Calculated properties

1. Nb4B3C2 (Cmcm), r²SCAN meta-GGA geometry, axes labelled b, a, c from longest to shortest: HSE06 + Boltzmann transport with a constant mean free path (remark: the same calculation in r2SCAN missed its lab check; so anisotropic that a polycrystal's value can lie far from the mean) 295 K Hall concentration (unsigned, from the mean Hall coefficient) 1.18 ×10²² cm⁻³, Hall mobility μH at 295 K per nanometer of mean free path 2.46 cm²/Vs
2. SiFI3 adsorbed on the Si-terminated CoSi2(111) surface: RPBE//rev-vdW-DF2 (remark: the same calculation in rev-vdW-DF2 missed its lab check) adsorption energy E_ads (negative = bound) 0.32 eV, ΔEf [HF(g)/SiH4(g)/HI(g)/H2(g) reference] -2.50 eV
3. fluorinated m-ZrO2(-111) (18.0 F/nm²), recoil ejection of O from the surface, O atom 1.89 Å below the topmost atom, with 3 O-Zr bonds to the surface, recoil along the outward surface normal, 1.33 nm² cell, 0 K: r2SCAN+rVV10 on r2SCAN geometries (remark: not checked against measurements) unrelaxed removal energy of neutral O (all atoms fixed) 9.62 eV
4. Os (osmium) (P63/mmc), freestanding 0.69-nm-thick (11-20)-oriented thin film, thickness of 5 atomic planes: PBEsol on rescaled r2SCAN geometries electronic density of states at the Fermi energy, N(EF) 1.26 states/(eV atom)
5. OC(O)CC(O)CO_ads on copper (111): RPBE//rev-vdW-DF2 (remark: the same calculation in rev-vdW-DF2 missed its lab check; some starts fell apart, so it may be short-lived) formation energy w.r.t. H2O(g) + CH4(g) + H2(g) 10.90 eV
6. formation of RuO3(SiH2ClO)Cl from RuO4 and SiH2Cl2 via gas-phase addition: ωB97X-D3(BJ) entropy of activation at 298 K with respect to the free reactants (singlet channel, 1 bar standard state) -153.2 J/(mol K), zero-point energy correction to the activation enthalpy from separated reactants (singlet pathway) 2.8 kJ mol⁻¹
7. adsorbate-free α-Al2O3(0001), ordered monolayer of the thiol C12H23F3S (R-SH → RS* + H*, R = 12,12,12-trifluorododecyl, H* on a surface anion), surface density 3.83 molecules per nm², 3 in each cell: r2SCAN+rVV10 on rev-vdW-DF2 geometries (remark: this kind of calculation missed its lab check; such changes were mostly too negative; includes a rearrangement of the surface; a surface atom has sunk, which raises the work function, and another form may be as low) change in work function after coating, taken as the vacuum-level step with band bending neglected 3.53 eV
8. free-standing (01-11) film of 3 cation layers cut from hexagonal (P-3m1) La2O3, indices based on a 3.9 × 3.9 × 6.1 Å unit cell, bare surfaces: one-shot HSE06 on r2SCAN+rVV10 orbitals and geometries (remark: not checked against measurements; the k-mesh can miss a band edge) electron affinity measured from the bulk EC to the mean of the two surface vacuum levels 0.23 eV
9. sinoite (disilicon dinitride oxide), Zn_i center: HSE06 (remark: a lower state may be missing; this method missed its lab check) highest thermodynamically stable charge state 2 e, minimum stable charge state -2 e
10. amorphous 1:1:4 indium-gallium-zinc oxide, O atom (neighbours Zn at 1.95 Å (which has 3 O), Zn at 1.95 Å (4 O), In at 2.17 Å (5 O), In at 2.29 Å (5 O); 3.07 Å from the defect) at an O vacancy holding one H (charge +1; as H on metal; the missing O was bonded to 4 Zn; nearest metals Zn at 1.9 Å, Zn at 2.1 Å, Zn at 2.4 Å, Zn at 2.8 Å and Zn at 2.9 Å): LAK on r2SCAN geometries (remark: such values missed their lab check; a learned potential made the glass; the sign means little, as η is near 1) C_Q (e²qQ/h) of ¹⁷O -1.00 MHz, EFG tensor asymmetry 0.70
11. the reaction BH3* + F* → BH2* + HF* on Mo(110): RPBE//rev-vdW-DF2 ETS − EIS, with the reactants adsorbed separately as the initial state 1.61 eV
12. complexed product pair [MoHCl4···SiCl(OSiH3)3] from the reaction of MoCl5 with SiH(OSiH3)3 in the gas phase, doublet; second reactant: a molecular model of a hydride; surface modeled: silica: ωB97M-V//ωB97X-D3(BJ) (remark: not checked against measurements) ΔH(298 K) relative to separated reactants -93.6 kJ mol⁻¹